DFT results

Compound, Symmetry, System, Method, Work function [eV], observed
Ti2Al, P63/mmc, (10-12) surface, r²SCAN, 3.97, -
zirconium monoboride(0001) surface, "R-3m, no. 166", -, r²SCAN, 4.71, ZrB (Fm-3m): work function = 4.5 eV
Cu13Ga2, C2/m, (010) surface, r²SCAN, 4.52, -
CaIr3B2(21-30) surface, "P6/mmm, no. 191", -, r²SCAN, 3.87, -